Simulation summary

We ran PBE0 on a neutral S vacancy (site 5 of 6) in WMo3S6Se2 (Cm) (24-atom cell) and found that its computed largest E_g near the Fermi energy is 1.369 eV and its computed HOMO-LUMO energy gap ΔE_HL is 1.369 eV. We ran LDA on a Sb-for-Se substitution in Mo3WSe2Te6 (Imm2) (1 of 4 replaced) (remark: doubtful: it includes the strain energy of another functional's geometry) and found that its substitution energy is 1.65 eV. We ran r²SCAN on the ordered Sn0.5Si0.5O2(100) surface (P-421m) (6.8 Å thick film) and found that its specific surface energy is 1.15 J/m^2. We ran WC on Na2K2AsCl (Pmn21) and found that its V/N is 29.3 Å³/atom. When a neutral C vacancy in Si2CGe (P-4m2) (32-atom cell, from the pure elements) is calculated with GGA-PBEsol (remark: doubtful), the formation energy is 0.32 eV. When the Co(111) surface (Fm-3m) (4.1 Å thick film) is calculated with LDA, the work function is 5.33 eV. Measurements on Co (fcc, Fm-3m) find a work function of 5 eV. We ran PET-OMAD-S (machine-learned potential) on a neutral W vacancy (site 1 of 3) in W3MoTe8 (Pmm2) (24-atom cell, from the pure elements) (remark: doubtful: it includes the strain energy of another functional's geometry) and found that its formation energy is 2.20 eV. When the BiLaS3(11-20) surface (P3m1) (6.9 Å thick film) is calculated with GGA-PBE, the computed energy gap is 1.97 eV. We ran rSCAN on WTaN2 (Pmm2) and found that its average DOS within approximately ±0.4 eV of the Fermi level is 0.385 states/eV per atom. When the Sb2POCl(100) surface (P4/nmm) (5.8 Å thick film) is calculated with GGA-PBE, the average DOS within approximately ±0.2 eV of the Fermi level is 0.188 states/eV per atom. When hcp Al (P63/mmc) (under -2.4% of biaxial strain in the (0001) plane) is calculated with GGA-PBE, the unit cell dimension a is 2.788 Å and the c is 4.812 Å. We ran LDA on Ga4Te5S (P1) (remark: doubtful: it includes the strain energy of another functional's geometry) and found that its enthalpy of formation is -0.29 eV per atom. We ran GGA-PBE on In6Sb2AsP3 (P31m) and found that its crystallographic density D_x is 5.055 g/cm^3, its mean nearest-neighbour distance is 2.645 Å, its unit cell dimension a is 7.597 Å, its c is 7.231 Å, its average distance from As to its 4 nearest neighbors is 2.651 Å and its average distance from Sb to its 4 nearest neighbors is 2.815 Å. When the CaSO4(110) surface (F-43m) (9.0 Å thick film) is calculated with MACE-MPA-0 (machine-learned potential), the specific surface energy is 0.42 J/m^2. We ran MACE-MPA-0 (machine-learned potential) on TaZrHfN3 (I4mm) and found that its V/N is 11.7 Å³/atom. We ran PBE+D3 on the wurtzite GaAs(11-20) surface (P63mc) (6.0 Å thick film) and found that its conduction band minimum below the vacuum level is 4.29 eV. Experimentally, GaAs (cubic, F-43m) has an electron affinity of 4.07 eV.